Calculated properties

ScGeO [P4/nmm], (100) surface, 3.7 Å film
functional: WC
remark: doubtful
vacuum work function: 4.1 eV

Hf2AlB6 [P6/mmm], (10-10) surface, 18.5 Å film
functional: mBEEF
vacuum work function: 4.5 eV

CrN₅Ti₄ (001) [I4/mmm, No. 139], d_slab = 10.4 Å
functional: GGA-PBEsol
remark: not the ground state
vacuum work function: 3.0 eV

K₂Pd₃Se₄ (110) [Fmmm, No. 69], d_slab = 10.9 Å
functional: r²SCAN
vacuum work function: 4.4 eV

Ir₃Si, film, in (101) orientation,, around 11 angstroms thick, outermost iridium swapped out for rhodium
functional: HSE
vacuum work function: 4.9 eV

GaHfSc₂, film, in (110) orientation,, thickness: approx. 9 Å, indexing: ordered cell, substitution: In for outermost Ga
functional: GGA-PBEsol
vacuum work function: 3.9 eV

AuInLu (10-10) [P-62m, No. 189], d_slab = 20.0 Å
functional: GGA-PBEsol
vacuum work function: 3.9 eV

Ba₃Sr₄ (101) [I4/mmm, No. 139], d_slab = 9.5 Å
functional: r²SCAN
vacuum work function: 2.4 eV

C₂HfNTi₂ (110) [I4mm, No. 107], d_slab = 4.4 Å
functional: GGA-PBEsol
vacuum work function: 3.2 eV

PdTa₂ (110) [Fmmm, No. 69], d_slab = 13.8 Å
functional: optB88-vdW
vacuum work function: 4.5 eV

Cu2PS4 [I-42m], (101) surface, 13.8 Å film
functional: rMS-RPBEl
vacuum work function: 5.6 eV

Ga₄MoRh₅ (101) [P4/mmm, No. 123], d_slab = 11.3 Å
functional: r²SCAN
vacuum work function: 4.0 eV

Mg2NiGa3, (010) film, about 8 Å thick (on the ordered crystal's own axes), with Li for the outermost Mg
functional: HSE
vacuum work function: 3.3 eV

LaPd₄Sn₂ (001) [P4₂/mnm, No. 136], d_slab = 4.2 Å
functional: r²SCAN
vacuum work function: 4.0 eV

La6GeTe3S2 [C2/m], (010) surface, 19.3 Å film
functional: LDA
vacuum work function: 2.9 eV

MoMn2Al [Fm-3m], (110) surface, 6.2 Å film
functional: GGA-PBEsol
vacuum work function: 4.8 eV

CuK₄RbSb₂ (10-10) [R-3m, No. 166], d_slab = 8.5 Å
functional: HSE
vacuum work function: 2.5 eV

Al₄IrNi₂Rh, film, in (11-20) orientation,, t_film ≈ 8 Å, surface ∥ parent {110}_cubic
functional: r²SCAN
vacuum work function: 4.9 eV

In₄SbSe₃ (100) [I4/mmm, No. 139], d_slab = 11.8 Å
functional: HSE
vacuum work function: 4.3 eV

Ru₃V (0001) [P6₃/mmc, No. 194], d_slab = 6.3 Å
functional: r2SCAN+SOC
vacuum work function: 4.7 eV

CmPd3, (111) film, about 7 Å thick, with Pb for the outermost Cm
functional: HSE
remark: doubtful
vacuum work function: 4.4 eV

MgNi2As [Cmcm], (010) surface, 4.8 Å film
functional: mTASK
vacuum work function: 3.6 eV

BPd₂ (001) [Pnnm, No. 58], d_slab = 6.2 Å
functional: r2SCAN+SOC
vacuum work function: 4.9 eV

Al₂CoRh (110) [Fm-3m, No. 225], d_slab = 8.2 Å
functional: HSE
vacuum work function: 4.7 eV

GaPdPr (010) [Pnma, No. 62], d_slab = 4.5 Å
functional: GGA-PBEsol
vacuum work function: 3.3 eV

MgSc₂Zn (110) [P4mm, No. 99], d_slab = 11.1 Å
functional: AM05
vacuum work function: 2.7 eV

Ag₂Al (010) [Cm, No. 8], d_slab = 7.3 Å
functional: LDA
vacuum work function: 4.4 eV

PtRu₅ (11-20) [P-6m2, No. 187], d_slab = 6.8 Å
functional: GGA-PBEsol
vacuum work function: 4.7 eV

V₂W₅ (001) [C2/m, No. 12], d_slab = 13.7 Å
functional: HISS
vacuum work function: 3.9 eV

NiYb (010) [Pnma, No. 62], d_slab = 11.7 Å
functional: BEEF-vdW
vacuum work function: 3.3 eV

Ag₂BaSb₂ (110) [P4/nmm, No. 129], d_slab = 9.5 Å
functional: HSE
vacuum work function: 4.1 eV

Y2CuAl3 [P63/mmc], (10-10) surface, 9.5 Å film
functional: r²SCAN
vacuum work function: 3.2 eV